Calculated properties

* Mn1 Pd5 S1 (P4/mmm), magnesium substituting for manganese (MgMn), 1 in every 4 substituted: optPBE-vdW electronic density of states near the Fermi level (within about 0.4 eV) 0.444 states/eV per atom, spin polarization around the Fermi energy 12.02 %, net μ_spin per cell 14.57 Bohr magnetons, maximum spin magnetic moment on a single atom 4.063 Bohr magnetons
* copper indium telluride (R3m), neutral antisite copper on the indium sublattice (CuIn), supercell of 28 atoms: GGA-PBEsol electronic density of states near the Fermi level (within about 0.4 eV) 0.261 states/eV per atom
* Ir1 Sc6 Te2 (P31m), phosphorus substituting for tellurium (PTe), 1 in every 12 substituted: GGA-PBEsol electronic density of states near the Fermi level (within about 0.4 eV) 0.998 states/eV per atom
* Co1 Ir3 Si2 (Pmc21), neutral iridium vacancy (VIr) (next to 8 Ir and 5 Si), supercell of 24 atoms: DFT-LDA electronic density of states near the Fermi level (within about 0.4 eV) 0.786 states/eV per atom, spin polarization around the Fermi energy -8.41 %, net μ_spin per cell 1.603 Bohr magnetons, maximum spin magnetic moment on a single atom 0.428 Bohr magnetons
* Mg4 Pd2 Sr1 (P42/mnm), neutral palladium vacancy (VPd), supercell of 28 atoms: GGA-PBEsol electronic density of states near the Fermi level (within about 0.4 eV) 0.448 states/eV per atom
* Co3 Cu2 Ni2 Ru1 (P-1): r²SCAN electronic density of states near the Fermi level (within about 0.4 eV) 0.847 states/eV per atom, spin polarization around the Fermi energy -52.50 %, maximum spin magnetic moment on a single atom 2.042 Bohr magnetons, excess enthalpy over a mechanical mixture of Immm RuNi5Cu2 and Immm RuCo5Cu2 9.503 meV atom⁻¹
* D03 Fe3Ge, sodium substituting for iron (NaFe) (next to 4 Fe and 4 Ge), 1 in every 24 substituted: rVV10 electronic density of states near the Fermi level (within about 0.4 eV) 0.890 states/eV per atom, spin polarization around the Fermi energy -21.36 %, net μ_spin per cell 45.27 Bohr magnetons, maximum spin magnetic moment on a single atom 2.518 Bohr magnetons
* Ni4 P4 Ti5 (P-1): r2SCAN+rVV10 electronic density of states near the Fermi level (within about 0.4 eV) 0.650 states/eV per atom
* CeNi4B (P6/mmm): HSE electronic density of states near the Fermi level (within about 0.4 eV) 0.510 states/eV per atom
* Hf2TiCN2 (P-3m1), Zr substituting for Hf, 1 in 8: r²SCAN electronic density of states near the Fermi level (within about 0.4 eV) 0.326 states/eV per atom
* Pd1 Pt2 Se6 (P-31m): MN15-L electronic density of states near the Fermi level (within about 0.4 eV) 0.253 states/eV per atom
* N2 Y1 Zr1 (P4/mmm), indium substituting for yttrium (InY), 1 in every 8 substituted: DFT-LDA electronic density of states near the Fermi level (within about 0.4 eV) 0.226 states/eV per atom
* As1 B1 Nb2 (P63/mmc), antimony substituting for arsenic (SbAs), 1 in every 8 substituted: optB88-vdW electronic density of states near the Fermi level (within about 0.4 eV) 0.320 states/eV per atom
* bcc titanium: AM05 electronic density of states near the Fermi level (within about 0.4 eV) 2.185 states/eV per atom
* C1 Co3 Ga1 (Pm-3m), silicon substituting for gallium (SiGa), 1 in every 7 substituted: r²SCAN electronic density of states near the Fermi level (within about 0.4 eV) 0.747 states/eV per atom
* Hf2 P4 Sc1 Y1 (P2/m), antimony substituting for phosphorus (SbP) (next to 3 Hf, 1 Sc and 2 Y), 1 in every 16 substituted: r²SCAN electronic density of states near the Fermi level (within about 0.4 eV) 0.327 states/eV per atom
* Ag1 Si2 Sr1 Zn1 (I-4m2), indium substituting for zinc (InZn), 1 in every 5 substituted: HSE electronic density of states near the Fermi level (within about 0.4 eV) 0.182 states/eV per atom
* Co3 Pd2 (P-6m2): optB88-vdW electronic density of states near the Fermi level (within about 0.4 eV) 1.136 states/eV per atom, spin polarization around the Fermi energy -58.54 %, maximum spin magnetic moment on a single atom 1.973 Bohr magnetons
* Ga1 N2 P1 Zr4 (P-6m2): r2SCAN+SOC electronic density of states near the Fermi level (within about 0.4 eV) 0.292 states/eV per atom
* Cu15 In4 (P4/mmm), lead substituting for indium (PbIn) (site 1 of 2), Pb doping level: 25%: DFT-LDA electronic density of states near the Fermi level (within about 0.4 eV) 0.315 states/eV per atom
* Au1 Pd9 Sn2 (P4/mmm), neutral palladium vacancy (VPd) (site 4 of 4), supercell of 24 atoms: HSE electronic density of states near the Fermi level (within about 0.4 eV) 0.448 states/eV per atom
* Nb5 Se4 (I4/m), gold substituting for niobium (AuNb) (12-fold site), 1 in every 15 substituted: HSE electronic density of states near the Fermi level (within about 0.4 eV) 0.399 states/eV per atom
* Mg1 O1 Sc2 Zr1 (P4/mmm), neutral zirconium vacancy (VZr), supercell of 40 atoms: HISS electronic density of states near the Fermi level (within about 0.4 eV) 0.517 states/eV per atom
* Ti5Ga11 (P4mm): rMS-RPBEl electronic density of states near the Fermi level (within about 0.4 eV) 0.382 states/eV per atom